DFT (r2SCAN) gives monoclinic FeAsTe (P2_1/c, No. 14) a Fe 3d electron count per atom (filled states) of 7.1, a normalized first moment of the occupied Fe 3d projected density of states about the VBM of -1.25 eV, an As 4s electron count per atom (filled states) of 1.7, a normalized first moment of the occupied As 4s projected density of states about the VBM of -10.86 eV, an As 4p electron count per atom (filled states) of 3.5 and a normalized first moment of the occupied As 4p projected density of states about the VBM of -3.30 eV.

r2SCAN+rVV10 predicts that orthorhombic LaIn2Bi2 (Cmcm, No. 63) has a La 5d electron count per atom (filled states) of 2.2, a La 4f electron count per atom (filled states) of 0.2, a centre of gravity of the occupied La 4f states with respect to the Fermi energy of -1.26 eV, an In 5s electron count per atom (filled states) of 1.3, a centre of gravity of the occupied In 5s states with respect to the Fermi energy of -4.56 eV and an In 5p electron count per atom (filled states) of 1.7.

DFT (r2SCAN) predicts that tetragonal Mn6NiPdN2 (P4/mmm, No. 123) has a Mn 3d electron count per atom (filled states) of 5.5, a centre of gravity of the occupied Mn 3d states with respect to the Fermi energy of -3.23 eV, a Ni 3d electron count per atom (filled states) of 8.9, a centre of gravity of the occupied Ni 3d states with respect to the Fermi energy of -1.62 eV, a Pd 4d electron count per atom (filled states) of 9.4 and a centre of gravity of the occupied Pd 4d states with respect to the Fermi energy of -3.21 eV.

DFT (r2SCAN) gives monoclinic Ac2Ta2O7Cl2 (C2/m, No. 12) an O 2p electron count per atom (filled states) of 4.8, a normalized first moment of the occupied O 2p projected density of states about the VBM of -2.11 eV, a Cl 3p electron count per atom (filled states) of 5.3 and a normalized first moment of the occupied Cl 3p projected density of states about the VBM of -1.51 eV.

r2SCAN+rVV10 predicts that monoclinic C8H6Br2Cu2N4 (P2_1/c, No. 14) has a H 1s electron count per atom (filled states) of 0.6, a normalized first moment of the occupied H 1s projected density of states about the VBM of -7.24 eV, a Br 4p electron count per atom (filled states) of 5.7 and a normalized first moment of the occupied Br 4p projected density of states about the VBM of -2.49 eV.

DFT (r2SCAN) gives orthorhombic Ba2ZnAlF9 (Pnma, No. 62) a Ba 5p electron count per atom (filled states) of 5.9, a normalized first moment of the occupied Ba 5p projected density of states about the VBM of -9.12 eV, a Zn 3d electron count per atom (filled states) of 10, a normalized first moment of the occupied Zn 3d projected density of states about the VBM of -2.61 eV, an Al 3p electron count per atom (filled states) of 0.5 and a normalized first moment of the occupied Al 3p projected density of states about the VBM of -3.82 eV.

DFT (r2SCAN) predicts that cubic Na4Al3Si3O12Br (P-43n, No. 218) has a Br 4p electron count per atom (filled states) of 5.7 and a normalized first moment of the occupied Br 4p projected density of states about the VBM of -0.05 eV.

DFT (r2SCAN) predicts that rhombohedral AcCmN2 (R-3m, No. 166) has a number of electrons in occupied 5f states per curium atom of 7.1, an occupied Cm 5f band center relative to the Fermi level of -2.34 eV, a N 2p electron count per atom (filled states) of 4.0 and a centre of gravity of the occupied N 2p states with respect to the Fermi energy of -1.87 eV.

DFT (r2SCAN) gives Sc5Pt2As (I4/mcm) a Sc 3d electron count per atom (filled states) of 1.8, a centre of gravity of the occupied Sc 3d states with respect to the Fermi energy of -2.01 eV, a Pt 5d electron count per atom (filled states) of 9.0, a centre of gravity of the occupied Pt 5d states with respect to the Fermi energy of -4.00 eV, an As 4s electron count per atom (filled states) of 1.6 and a centre of gravity of the occupied As 4s states with respect to the Fermi energy of -11.41 eV.

DFT (r2SCAN) gives BaGeN2 (Cmce) a Ba 5p electron count per atom (filled states) of 5.9, a normalized first moment of the occupied Ba 5p projected density of states about the VBM of -12.04 eV, a Ge 4s electron count per atom (filled states) of 1.0, a normalized first moment of the occupied Ge 4s projected density of states about the VBM of -10.43 eV, a Ge 4p electron count per atom (filled states) of 1.3 and a normalized first moment of the occupied Ge 4p projected density of states about the VBM of -3.72 eV.

DFT (r2SCAN) predicts that K3LuSi2O7 (P63/mmc) has a K 3p electron count per atom (filled states) of 6.0, a normalized first moment of the occupied K 3p projected density of states about the VBM of -11.94 eV, a Lu 5d electron count per atom (filled states) of 1.3, a normalized first moment of the occupied Lu 5d projected density of states about the VBM of -2.79 eV, a Lu 4f electron count per atom (filled states) of 14 and a normalized first moment of the occupied Lu 4f projected density of states about the VBM of -1.40 eV.

DFT (r2SCAN) gives rhombohedral barium aluminum niobate (Ba2AlNbO6) (R-3m, No. 166) a Ba 5p electron count per atom (filled states) of 5.9, a normalized first moment of the occupied Ba 5p projected density of states about the VBM of -10.66 eV, an Al 3p electron count per atom (filled states) of 0.6, a normalized first moment of the occupied Al 3p projected density of states about the VBM of -3.87 eV, a Nb 4d electron count per atom (filled states) of 2.7 and a normalized first moment of the occupied Nb 4d projected density of states about the VBM of -3.80 eV.

r2SCAN+U predicts that orthorhombic RbZnMoF6 (Imma, No. 74) has a Rb 4p electron count per atom (filled states) of 6.0, a normalized first moment of the occupied Rb 4p projected density of states about the VBM of -10.13 eV, a Zn 3d electron count per atom (filled states) of 9.9, a normalized first moment of the occupied Zn 3d projected density of states about the VBM of -4.28 eV, a Mo 4d electron count per atom (filled states) of 3.8 and a normalized first moment of the occupied Mo 4d projected density of states about the VBM of -2.67 eV.

r2SCAN+rVV10 predicts that orthorhombic Ba2OS (Cmc2_1, No. 36) has a Ba 5p electron count per atom (filled states) of 6.0, a normalized first moment of the occupied Ba 5p projected density of states about the VBM of -11.17 eV, an O 2p electron count per atom (filled states) of 5.4, a normalized first moment of the occupied O 2p projected density of states about the VBM of -0.83 eV, a S 3p electron count per atom (filled states) of 5.4 and a normalized first moment of the occupied S 3p projected density of states about the VBM of -0.73 eV.

DFT (r2SCAN) gives CaYPtAu (Amm2) an Y 4d electron count per atom (filled states) of 2.0, a centre of gravity of the occupied Y 4d states with respect to the Fermi energy of -2.58 eV, a Pt 5d electron count per atom (filled states) of 9.2, a centre of gravity of the occupied Pt 5d states with respect to the Fermi energy of -3.10 eV, an Au 5d electron count per atom (filled states) of 9.7 and a centre of gravity of the occupied Au 5d states with respect to the Fermi energy of -5.12 eV.

r2SCAN+rVV10 predicts that orthorhombic SnGe2TeSe2 (Cmc2_1, No. 36) has a Te 5s electron count per atom (filled states) of 1.7, a normalized first moment of the occupied Te 5s projected density of states about the VBM of -11.80 eV, a Te 5p electron count per atom (filled states) of 4.2, a normalized first moment of the occupied Te 5p projected density of states about the VBM of -3.45 eV, a Se 4p electron count per atom (filled states) of 4.4 and a normalized first moment of the occupied Se 4p projected density of states about the VBM of -3.60 eV.

r2SCAN+rVV10 gives triclinic C17H11Cl2CuHgN5 (P-1, No. 2) a Cu 3d electron count per atom (filled states) of 9.3, a normalized first moment of the occupied Cu 3d projected density of states about the VBM of -2.15 eV, a Hg 5d electron count per atom (filled states) of 9.8, a normalized first moment of the occupied Hg 5d projected density of states about the VBM of -6.24 eV, a C 2p electron count per atom (filled states) of 2.7 and a normalized first moment of the occupied C 2p projected density of states about the VBM of -5.04 eV.

r2SCAN+rVV10 predicts that orthorhombic RbNbSe3 (Cmc2_1, No. 36) has a Rb 4p electron count per atom (filled states) of 6.0, a centre of gravity of the occupied Rb 4p states with respect to the Fermi energy of -10.97 eV, a Nb 4d electron count per atom (filled states) of 3.9, a Se 4p electron count per atom (filled states) of 4.5 and a centre of gravity of the occupied Se 4p states with respect to the Fermi energy of -2.61 eV.

r2SCAN+rVV10 gives tetragonal K2PdBr2Cl4 (I4/mmm, No. 139) a Cl 3p electron count per atom (filled states) of 5.4 and a normalized first moment of the occupied Cl 3p projected density of states about the VBM of -1.90 eV.

r2SCAN+U predicts that TlHgPuCl6 (P-31c) has a Pu 5f electron count per atom (filled states) of 5.2, a normalized first moment of the occupied Pu 5f projected density of states about the VBM of -0.55 eV, a Cl 3p electron count per atom (filled states) of 5.4 and a normalized first moment of the occupied Cl 3p projected density of states about the VBM of -2.62 eV.

DFT (r2SCAN) predicts that tetragonal LaPd4Si2 (P4_2/mnm, No. 136) has a La 5d electron count per atom (filled states) of 2.2, a centre of gravity of the occupied La 5d states with respect to the Fermi energy of -2.91 eV, a La 4f electron count per atom (filled states) of 0.2, a centre of gravity of the occupied La 4f states with respect to the Fermi energy of -2.23 eV, a Pd 4d electron count per atom (filled states) of 9.2 and a centre of gravity of the occupied Pd 4d states with respect to the Fermi energy of -3.43 eV.

DFT (r2SCAN) predicts that hexagonal Al2C (P6_3/mmc, No. 194) has an Al 3p electron count per atom (filled states) of 1.7, a C 2p electron count per atom (filled states) of 3.9 and a normalized first moment of the occupied C 2p projected density of states about the VBM of -4.00 eV.

r2SCAN+rVV10 gives orthorhombic InSnBr2Cl (Imm2, No. 44) a Br 4p electron count per atom (filled states) of 5.3, a normalized first moment of the occupied Br 4p projected density of states about the VBM of -2.96 eV, a Cl 3p electron count per atom (filled states) of 5.4 and a normalized first moment of the occupied Cl 3p projected density of states about the VBM of -3.69 eV.

DFT (r2SCAN) gives TmAg2In (Fm-3m) a Tm 5d electron count per atom (filled states) of 2.3, a centre of gravity of the occupied Tm 5d states with respect to the Fermi energy of -2.48 eV, an Ag 4d electron count per atom (filled states) of 9.7, a centre of gravity of the occupied Ag 4d states with respect to the Fermi energy of -5.37 eV, an In 5s electron count per atom (filled states) of 1.2 and a centre of gravity of the occupied In 5s states with respect to the Fermi energy of -6.16 eV.

DFT (r2SCAN) gives Ca3Ni2Ga4 (C2/m) a Ni 3d electron count per atom (filled states) of 8.9, a centre of gravity of the occupied Ni 3d states with respect to the Fermi energy of -1.72 eV, a Ga 4s electron count per atom (filled states) of 1.3, a centre of gravity of the occupied Ga 4s states with respect to the Fermi energy of -6.38 eV, a Ga 4p electron count per atom (filled states) of 2.7 and a centre of gravity of the occupied Ga 4p states with respect to the Fermi energy of -2.54 eV.

DFT (r2SCAN) gives orthorhombic Sc4C2Sb (Cmcm, No. 63) a Sc 3d electron count per atom (filled states) of 1.8, a C 2p electron count per atom (filled states) of 3.5, a centre of gravity of the occupied C 2p states with respect to the Fermi energy of -2.03 eV, a Sb 5s electron count per atom (filled states) of 1.6, a centre of gravity of the occupied Sb 5s states with respect to the Fermi energy of -9.95 eV and a Sb 5p electron count per atom (filled states) of 4.0.

DFT (r2SCAN) gives orthorhombic La4PdGe (Pmmn, No. 59) a La 5d electron count per atom (filled states) of 2.3, a centre of gravity of the occupied La 5d states with respect to the Fermi energy of -1.55 eV, a La 4f electron count per atom (filled states) of 0.2, a centre of gravity of the occupied La 4f states with respect to the Fermi energy of -1.38 eV, a Pd 4d electron count per atom (filled states) of 9.1 and a centre of gravity of the occupied Pd 4d states with respect to the Fermi energy of -3.39 eV.

DFT (r2SCAN) gives orthorhombic Zr3Cu4Ga4 (Immm, No. 71) a Zr 4d electron count per atom (filled states) of 3.0, a centre of gravity of the occupied Zr 4d states with respect to the Fermi energy of -1.92 eV, a Cu 3d electron count per atom (filled states) of 9.7, a centre of gravity of the occupied Cu 3d states with respect to the Fermi energy of -3.30 eV, a Ga 4s electron count per atom (filled states) of 1.2 and a centre of gravity of the occupied Ga 4s states with respect to the Fermi energy of -6.83 eV.

DFT (r2SCAN) predicts that Ba2Pt4In3Ge (P-4m2) has an In 5p electron count per atom (filled states) of 2.1, a centre of gravity of the occupied In 5p states with respect to the Fermi energy of -3.06 eV, a Ge 4s electron count per atom (filled states) of 1.6, a centre of gravity of the occupied Ge 4s states with respect to the Fermi energy of -8.31 eV, a Ge 4p electron count per atom (filled states) of 2.9 and a centre of gravity of the occupied Ge 4p states with respect to the Fermi energy of -2.88 eV.

DFT (r2SCAN) gives orthorhombic ThTc4Ge2 (Cmmm, No. 65) a Ge 4s electron count per atom (filled states) of 1.3, a centre of gravity of the occupied Ge 4s states with respect to the Fermi energy of -9.30 eV, a Ge 4p electron count per atom (filled states) of 2.9 and a centre of gravity of the occupied Ge 4p states with respect to the Fermi energy of -3.40 eV.

DFT (r2SCAN) predicts that La4Pd2Au5 (P2/m) has a La 5d electron count per atom (filled states) of 2.1, a centre of gravity of the occupied La 5d states with respect to the Fermi energy of -2.79 eV, a La 4f electron count per atom (filled states) of 0.2, a centre of gravity of the occupied La 4f states with respect to the Fermi energy of -2.64 eV, a Pd 4d electron count per atom (filled states) of 9.3 and a centre of gravity of the occupied Pd 4d states with respect to the Fermi energy of -3.24 eV.

r2SCAN+rVV10 gives hexagonal CaAgBi (P6_3mc, No. 186) an Ag 4d electron count per atom (filled states) of 9.9, a normalized first moment of the occupied Ag 4d projected density of states about the VBM of -5.60 eV, a Bi 6s electron count per atom (filled states) of 1.8, a normalized first moment of the occupied Bi 6s projected density of states about the VBM of -11.69 eV, a Bi 6p electron count per atom (filled states) of 4.5 and a normalized first moment of the occupied Bi 6p projected density of states about the VBM of -2.98 eV.